Pd-Pt-Ni compound PdPt₄Ni₃ [I4/mmm]; PET-OMat-S (machine-learned potential); volume: 14 Å^3/atom